Pb4CdTe2Se3 (Cm) was studied in DFT-LDA, where its volume equals 28 Å³ per atom.
monoclinic Zn<sub>4</sub>VPN<sub>6</sub> (#8) was studied in DFT (r2SCAN), where its volume equals 11 Å³ per atom.
Within HSE03, orthorhombic Ga<sub>4</sub>NAs<sub>3</sub> (#25) is found to have a volume of 20 Å³ per atom.
orthorhombic HfNb<sub>2</sub>Mo<sub>3</sub> (#38) was studied in HSE12s, where its volume equals 17 Å³ per atom.
tetragonal AuGaI<sub>4</sub> (#82) was studied in MACE-MPA-0 (machine-learned potential) (remark: doubtful: it relaxed to a cell whose proportions differ from the given one's by over 8%), where its volume equals 45 Å³ per atom.
Within PET-MAD-S 1.6 (machine-learned potential), Ga2S2Se (I41md) is found to have a volume of 25 Å³ per atom.
Within DFT (r2SCAN), tetragonal LaAg<sub>2</sub>Al<sub>2</sub> (#139) ((110) in-plane biaxial strain of +0.75%) is found to have a volume of 22 Å³ per atom.
Within DFT (PBEsol), pyrite-type SiN<sub>2</sub> (uniaxially strained by +2% along [111]) is found to have a volume of 7 Å³ per atom.